Calculated properties

VRu2Si (Fm-3m) by r2SCAN (remark: not the ground state) -> E_f -0.64 eV atom⁻¹
GdZn2Ge2 (I4/mmm) by r2SCAN (remark: doubtful: it includes the strain energy of another functional's geometry) -> E_f -0.39 eV atom⁻¹
Ca6Sn2O (P-3m1) by r2SCAN -> E_f -1.20 eV atom⁻¹
NbCoSi (F-43m) by PBEsol -> E_f -0.70 eV atom⁻¹
Li2WS3 (R-3c) by PET-OMat-S (machine-learned potential) -> E_f -0.81 eV atom⁻¹
InGaV2O8 (P2), 1 + 1 superlattice by HSE06 -> E_f -2.10 eV atom⁻¹
SiS2, sheet by PET-OMat-S+D3(BJ) (machine-learned potential) -> E_f -0.66 eV atom⁻¹
ZnSnO3, 2D form by r²SCAN+D3(BJ) -> E_f -1.56 eV atom⁻¹
CdHgC2N4 (R-3m), 1 + 1 superlattice by HSE06 -> E_f 0.32 eV atom⁻¹
Fe3Ge (Fm-3m) by PBEsol -> E_f -0.15 eV atom⁻¹
Co2PtGa3 (P4/mmm) by r²SCAN-L (remark: doubtful: it includes the strain energy of another functional's geometry) -> E_f -0.30 eV atom⁻¹
FeB-type ZrGe by r2SCAN -> E_f -0.88 eV atom⁻¹